Calculated properties

MgO$_{2}$Zn in Pmc2$_{1}$, Ru atom occupying a Zn lattice site (Ru$_{Zn}$), ordered alloy, elemental reference states for all atomic chemical potentials; DFT-HSE06 (remark: a hybrid suits this metal reservoir poorly; not checked against measurements); formation energy with Fermi level in mid gap 3.21 eV; most stable charge with Fermi level in mid gap 2 e; formation energy with Fermi level at valence band top (charge +3) -1.04 eV; formation energy with Fermi level at valence band top (charge +2) -0.66 eV; formation energy with Fermi level at valence band top (charge +1) 1.29 eV; formation energy with Fermi level at valence band top (charge 0) 3.90 eV
α-aluminum(III) oxide in R$\bar{3}$c, Cl–Cl complex (Cl$_{O}$–Cl$_{O}$), charge +1, spin 1/2, about C1 symmetry, nucleus: O with 4 Al at 1.87 to 1.97 Å, 2.61 Å from the atom with the most spin; DD-PBE0 on HSE06 geometries (remark: this charge is never the stable one); isotropic ¹⁷O hyperfine coupling a -122 MHz; axial ¹⁷O hyperfine coupling b (A∥ = a + 2b) -12.2 MHz; quadrupole coupling eQVzz/h of ¹⁷O 2.23 MHz; net spin on the atom (in its Voronoi cell) 0.097 electrons
amorphous MgAl2O4, one N2 molecule; rev-vdW-DF2 on r2SCAN+rVV10 geometries (remark: not checked against measurements; a learned potential made the glass; in some cells a lower path may be missing, or the gas is partly an ion, which semilocal DFT favours, or what the saddle joins is unconfirmed, or the top is approximate, as no saddle converged); barrier to diffusion (highest point of the easiest path through the glass, relative to the lowest site, median over 5 cells) 2.90 eV
AgCl(100), reaction Ag(CO)* + CO(g) → Ag(CO)2* at a top Ag atom (originally bonded to 4 Cl), 1.81 nm² surface cell; HSE06-D3(BJ)//r2SCAN+rVV10 (remark: not checked against measurements; a state may be metastable; the whole slab distorted, so it may not be the real surface); reaction energy of the ligand's uptake 0.05 eV
Al$_{4}$AsSb$_{3}$ in P$\bar{4}$3m, Re atom occupying an Al lattice site (Re$_{Al}$), atomically ordered alloy; G0W0 from r2SCAN + r2SCAN+rVV10 relaxation energies (remark: spin-orbit coupling matters here, and is left out; less sure for a partly filled d or f shell; not converged with the cell's size; not checked against measurements); transition level above valence band (+1/0) 0.53 eV
InGaAs2, recoiling Ga atom, CuAu-ordered zinc blende structure, bonded to 4 As, 144-atom cell at 0 K, kicked along [-0.41 -1 -0.02], 41° from pointing at a bonded neighbour, on a line that passes 1.3 Å from the As atom 4.7 Å ahead; r2SCAN molecular dynamics (remark: not checked against measurements; the atoms were still rearranging at a trajectory's end); threshold displacement energy (for any lasting damage) 23.7 eV; threshold displacement energy (for a Frenkel pair, not necessarily of the struck atom) 23.7 eV
aqueous reaction of water with the SiGe model cluster SiH$_{2}$(GeH$_{3}$)-GeH$_{3}$ that breaks the Si–Ge bond, 1 additional explicit water molecule(s), neat water, direct mechanism without adduct; ωB97M-V/SMD//B3LYP-D4 (remark: this method missed its lab check; ωB97M-V's barriers for Ge and SiGe are far above those from measured etch rates); gas-phase electronic part of the Gibbs energy barrier at 25 °C 150.6 kJ/mol; continuum solvation part of the Gibbs energy barrier at 25 °C -44.9 kJ/mol; zero-point part of the Gibbs energy barrier at 25 °C 0.9 kJ/mol; thermal enthalpy part of the Gibbs energy barrier at 25 °C -2.1 kJ/mol; entropic (-TΔS) part of the Gibbs energy barrier at 25 °C 38.0 kJ/mol
the reaction TiCpCl3* + H* → TiCl3* + CpH* on Si/Ti-terminated C54-TiSi2(131) (axes a < b < c); rev-vdW-DF2 (remark: this method missed its lab check; the saddle is only one stage's, and another may be higher; DFT didn't follow the whole path); activation barrier from the separately adsorbed reactants 1.52 eV
Pca2₁ ZrO$_{2}$, (011) film, biaxial strain ε = +3%, lowest-lying unconstrained +P to −P path found, 32 f.u.; DFT-PBEsol (remark: not checked against measurements; the path passes a structure below both polar states); switching barrier 18.1 meV per formula unit
niobium(III) nitride in Fm$\bar{3}$m, fully relaxed (110)[001] shear deformation; DFT-r2SCAN (remark: in r2SCAN the structure is unstable, or nearly so, even before it's strained); true shear stress (at 1.4% shear strain) 0.92 GPa; true shear stress (at 3.5% shear strain) 2.49 GPa; true shear stress (at 7% shear strain) 5.60 GPa; true shear stress (at 10.5% shear strain) 8.12 GPa; true shear stress (at 14% shear strain) 9.91 GPa; true shear stress (at 14.9% shear strain) 10.0 GPa
unpassivated Ge(100) reconstructed into asymmetric dimers with p(2×2) periodicity, band of the C-H stretch of CH3 bonded to N (the highest in wavenumber of 3 such; 3 modes per cell) at the reacting site after the step Hf(NMe2)4 → Hf(NMe2)3* + NMe2*, cell area 1.3 nm²; DFT-PBEsol (remark: another conformer than in r2SCAN+rVV10; the product may have lower forms); mean length of the stretching bonds 1.111 Å
gaseous Ru(O2CH)2, name: bis(formato)ruthenium; binary-encounter-Bethe (BEB) theory on G0W0 levels//ωB97X-D3(BJ) (remark: not checked against measurements); peak total electron-impact ionization cross section 16.1 Å²; electron energy at the peak of the ionization cross section 90 eV
the reaction (CH3)2NNH2* → CH3N(CH2)NH2* + H* on Rh(111) precovered with 9.9 F per nm², 1.01 nm² cell; harmonic transition-state theory on rev-vdW-DF2 (remark: this method missed its lab check on clean surfaces' barriers; may be too fast, as any rise to the separated fragments isn't counted); log10 of the forward rate constant in s⁻¹ (200 °C) 9.3; log10 of the forward rate constant in s⁻¹ (300 °C) 9.8; log10 of the forward rate constant in s⁻¹ (400 °C) 10.2
the gas-phase protolysis Ni(tmeda)Cl2 + H2O2 → Ni(tmeda)(OOH)Cl + HCl, tmeda: tetramethylethylenediamine; r2SCAN-D4//ωB97X-D3(BJ) (remark: the same calculation in ωB97M-V missed its lab check on transition metals' reaction enthalpies); reaction enthalpy at 298 K 62.8 kJ/mol
F interstitial in an amorphous Ga-Zn mixed oxide (Ga:Zn = 2:1 by moles of metal), at a site where it rests at charge -1 as a fluoride ion, with F bonded to Zn at 2.05 Å, Zn at 2.09 Å, Zn at 2.29 Å, Zn at 2.33 Å, Fermi level at the conduction band minimum, against ½F2; HISS (remark: a learned potential made the glass; not checked against measurements; one site in one model; includes a lasting rearrangement of the glass); formation energy (charge -1) -4.27 eV
oxygen vacancy in amorphous indium–tin oxide (In:Sn atomic ratio 1:1), mean value over the sites; r2SCAN + transition-state theory (remark: a learned potential made the glass; not checked against measurements); log10 of the lowest-barrier hop's rate per second (charge +2, the vacancy moves, at 100 °C) 5.0; log10 of the lowest-barrier hop's rate per second (charge +2, the vacancy moves, at 250 °C) 7.3; log10 of the lowest-barrier hop's rate per second (charge +2, the vacancy moves, at 400 °C) 8.6
tetragonal germanium(IV) oxide, Cr atom occupying a Ge lattice site (Cr$_{Ge}$), charge +1, spin 1/2, about D2h symmetry, nucleus: O with 1 Cr at 1.84 Å and 2 Ge at 1.90 to 1.96 Å, 1.84 Å from the atom with the most spin, mean of 4 alike; DFT-HSE06; isotropic ¹⁷O hyperfine coupling a 9.43 MHz; axial ¹⁷O hyperfine coupling b (A∥ = a + 2b) 11.0 MHz; quadrupole coupling eQVzz/h of ¹⁷O 3.63 MHz; field-gradient asymmetry η 0.19; net spin on the atom (in its Voronoi cell) -0.060 electrons; net s spin on the atom (in its PAW sphere) -0.002 electrons
atomic O adsorbed on Al/Cu-terminated η2-CuAl(001) (axes b < c < a); rev-vdW-DF2 (remark: this method missed its lab check); formation energy (against H2O(g) and H2(g)) -1.29 eV
AlAs in F-43m, recoiling Al atom, bonded to 4 As, 144-atom cell at 0 K, kicked about 3° off [-1-1-1], 68° from pointing at a bonded neighbour, on a line that passes 2.1 Å from the As atom 4.2 Å ahead, one trajectory after a recoil of 9.09 eV; HSE06 on r2SCAN geometries (remark: not checked against measurements); energy stored in the relaxed damage 5.48 eV
4H-carborundum in P6$_{3}$mc, Ag atom occupying a Si lattice site (Ag$_{Si}$), 4H polytype, charge -1, spin 1, on the hexagonal site of Si, about C3v symmetry, nucleus: C with 4 Si at 1.88 to 1.89 Å, 2.91 Å from the atom with the most spin, mean of 3 alike; DFT-HSE06; principal ¹³C hyperfine value (smallest in size) 2.47 MHz; principal ¹³C hyperfine value (middle in size) 2.58 MHz; principal ¹³C hyperfine value (largest in size) 5.80 MHz; core-polarization part of the isotropic ¹³C hyperfine coupling -1.01 MHz
RuAl(110) with 1.0 Cl per nm² on the terrace, etch step *RuCl + *Cl → RuCl2(g) (the Ru is an adatom, and takes Cl from the terrace), 1.00 nm² surface cell; RPBE//r2SCAN+rVV10 (remark: not checked against measurements; its electronic state is in doubt; r2SCAN+rVV10's magnetism here may be an artefact); reaction energy (to the adsorbed products, before desorption) 0.39 eV
amorphous gallium-zinc oxide (1:5 Ga:Zn), O atom (bonded to 2 Ga and 2 Zn; 3.00 Å from the defect) at an O vacancy (charge 0; the missing O was bonded to 1 Ga and 2 Zn; nearest metals Zn at 1.6 Å, Zn at 1.6 Å, Ga at 1.6 Å, Zn at 3.2 Å and Zn at 3.4 Å); HSE06 on r2SCAN geometries (remark: such values missed their lab check; a learned potential made the glass; the sign means little, as η is near 1); quadrupole coupling C_Q of ¹⁷O 3.19 MHz
amorphous gallium-zinc oxide (1:1 Ga:Zn), O atom (bonded to 2 Ga and 1 Zn; 2.55 Å from the defect) at interstitial H (charge +1; as a hydroxyl; nearest metals Ga at 2.4 Å, Zn at 2.7 Å, Ga at 2.8 Å, Zn at 2.8 Å and Ga at 3.4 Å); DFT-r2SCAN (remark: not checked against measurements; a learned potential made the glass; without the cell's charged background, about 0.2 eV higher per unit of positive charge; with the core hole its sign may differ); initial-state O 1s binding-energy shift (relative to its element's mean in the defect-free film) 0.19 eV; initial-state O 1s binding-energy shift (relative to the same atom without the defect) 0.08 eV
gaseous AlMeEt, name: ethyl(methyl)aluminium; G0W0@ωB97X-D3(BJ)//ωB97X-D3(BJ) (remark: not checked against measurements); binding energy of occupied level 7 (counted from the highest, with levels of like energy grouped) 13.0 eV; binding energy of occupied level 8 (counted from the highest, with levels of like energy grouped) 13.9 eV; binding energy of occupied level 9 (counted from the highest, with levels of like energy grouped) 14.6 eV; binding energy of occupied level 10 (counted from the highest, with levels of like energy grouped) 15.1 eV; binding energy of occupied level 11 (counted from the highest, with levels of like energy grouped) 20.0 eV; binding energy of occupied level 12 (counted from the highest, with levels of like energy grouped) 21.9 eV
interstitial H near the interface of amorphous ZrO2 on amorphous Al2O3, 1.9 Å into the amorphous ZrO2 from interface 2, bonded to 1 O at charge +1, bonded to 2 Zr at charge -1; DFT-HSE06 (remark: one site in one model); net spin moment (charge state -1) 0.00 μB; length of the H atom's shortest bond, to Zr (charge state -1) 1.980 Å; intrinsic atomic orbital (IAO) charge of the H atom (charge state -1) -0.28 e
La,Sc-codoped polar orthorhombic (Pca2_1) ZrO$_{2}$ with La on 3.12% and Sc on 3.12% of the cation sites and compensating vacancies on 1.56% of the O sites, fully relaxed (zero stress), one Zr$_{30}$LaScO$_{63}$ SQS realization, single ferroelectric domain, Voigt axes 1 ∥ long lattice vector and 3 ∥ P counted from fluorite; r2SCAN+rVV10 (remark: not checked against measurements); elastic constant C44 84 GPa; elastic constant C55 82 GPa; elastic constant C66 113 GPa
transition-state structure for P diffusing into NbSi$_{2}$(10$\bar{1}$2) (Si termination), P coverage 1.0 atoms/nm², between the most stable subsurface sites at depths of up to 2.15 Å and 2.15–4.3 Å; rev-vdW-DF2 (remark: the saddle leads to a state with a displaced host atom); vibrational frequency of P in the fixed host (lower of two modes across the path) 325 cm⁻¹; vibrational frequency of P in the fixed host (higher of two modes across the path) 399 cm⁻¹
(110) face of bare molybdenum, ordered monolayer of the carboxylic acid C12H22O2 (R-COOH → RCOO* + ½ H2, R = undec-10-enyl); r2SCAN+rVV10 on rev-vdW-DF2 geometries (remark: not checked against measurements; a small difference, which magnifies errors; at one density or more, a carboxylate has bent over, and binds through its carbon too); reaction energy per added molecule (on going from 3.58 to 4.09 per nm², negative if favourable) -2.9 eV; reaction energy per added molecule (on going from 4.09 to 4.77 per nm², negative if favourable) -3.4 eV
hydroxylated α-cristobalite SiO$_{2}$(101) (single silanols, 4.9 OH/nm²), C atom (in C4H13N2OSi; bonded to 3 H and N; one of 4 alike) of the adsorbed product of the step O-SiH(NMe2)2* + H2O2 → O-Si(NMe2)2(OH)* + H2O (earlier: SiH(NMe2)3 binds at O-H and loses NMe2 as HNMe2), at a coverage of 0.61/nm²; r2SCAN ΔSCF on r2SCAN+rVV10 geometries (remark: its lab check passed, but had no case like this; the product may have lower forms); core-level C 1s binding energy (from the vacuum level of the adsorbate-free surface, calibrated to one measured line) 291.35 eV
SnSSe/ZrS$_{2}$ heterobilayer (SnSSe on top, ordered S-Sn-Se from the bottom) at the midpoint between the AbC AcB and AbC BaC stackings, sites labeled bottom to top, uppercase for anions and lowercase for cations, strained to the same lattice parameter; rev-vdW-DF2 (remark: not checked against measurements); electrostatic potential step (vacuum above minus below) 333.0 mV
a-In–Ga–Zn–O with cation ratio In:Ga:Zn = 3:1:1, In atom (bonded to 5 O; 2.51 Å from the defect) at interstitial H (charge +1; as a hydroxyl; nearest metals In at 2.5 Å, Ga at 2.6 Å, In at 2.7 Å, In at 2.7 Å and In at 2.7 Å); HSE06 on r2SCAN geometries (remark: such values missed their lab check, which had only other elements; a learned potential made the glass; the sign means little, as η is near 1); quadrupole coupling C_Q of ¹¹⁵In 223 MHz
dissociation of adsorbed MoF$_{6}$ into MoF$_{5}$* and F* on Si-terminated Mo$_{3}$Si(110) bearing 5.9 CH$_{3}$ per nm², surface cell area 1.35 nm²; optB88-vdW//rev-vdW-DF2 (remark: the same calculation in rev-vdW-DF2 missed its lab check on clean surfaces' barriers; the layer rearranges into a higher form than its reference, and a lower one may exist; any barrier to entering the layer is left out; DFT didn't follow the whole path); energy of the transition state relative to the gas-phase reactant -1.27 eV